{"formula": "bare Ir(111)", "case": "band of the antisymmetric C-H stretch of CH3 bonded to C (4 modes per cell) at the reacting site after the step ZnEt* → Zn* + Et* (earlier: ZnEt2 dissociates at its bond to Et), 1.0 nm² cell", "xc": "r2SCAN+rVV10", "remark": "noisy force constants; the product may have lower forms", "longitudinal Cartesian force constant between the bonded atoms [eV/Å²]": 28.2}